Computed values

Q: What does HSE06 + Boltzmann transport with a constant relaxation time give for cubic ScAu (Pm-3m, No. 221) (r2SCAN lattice parameters and atomic positions) (remark: the same calculation in r2SCAN missed its lab check on Hall coefficients for a constant mean free path; the lattice has imaginary phonons at 295 K in one or more functionals)?
A: The ordinary weak-field Hall coefficient at 295 K (negative if electron-like) is 0.308 ×10⁻¹⁰ m³/C.

Task: estimate the r²SCAN result for a Ga atom (bonded to 4 O; 2.49 Å from the defect) at interstitial H (charge +1; as a hydroxyl; nearest metals Ga at 2.4 Å, Ga at 2.5 Å, Ga at 2.5 Å, Ga at 2.7 Å and In at 3.2 Å) in amorphous indium gallium zinc oxide with an atomic ratio of In:Ga:Zn = 1:3:2 (remark: such values missed their lab check; a learned potential made the glass).
Answer: quadrupole coupling C_Q of ⁷¹Ga -17.4 MHz and field-gradient asymmetry η 0.72

Task: estimate the RPBE//rev-vdW-DF2 result for NHNH on N/Ti-terminated TiN(100) (remark: the same calculation in rev-vdW-DF2 missed its lab check on binding energies).
Answer: harmonic free energy of adsorption at 10 Pa (200 °C) -0.04 eV, harmonic free energy of adsorption at 10 Pa (300 °C) 0.22 eV and harmonic free energy of adsorption at 10 Pa (400 °C) 0.47 eV

Task: estimate the B3LYP-D4/C-PCM result for the second transition state in the aqueous oxidation of the In-Sb bond of InCl2(H2O)-SbH2 (a cluster model of InSb) by H2O2 (3 further explicit waters, etchant at 1 mol/L, multistep oxidation; at this point: 2 H transfers).
Answer: In-Sb distance (bond to the leaving group) 2.834 Å and magnitude of the imaginary frequency 926 cm-1